{"compound": "monoclinic Cr(OH)F₂·H₂O", "space_group": "#9", "method": "r²SCAN+U+rVV10", "E_form [eV/atom]": -1.88}